Simulation summary

compound; system; functional; shortest adsorbate–surface O–Rh distance [Å]
SiMe3(OH) adsorbed on bare Rh(111); associative (non-dissociative) adsorption at 1.01 nm⁻²; rev-vdW-DF2; 2.23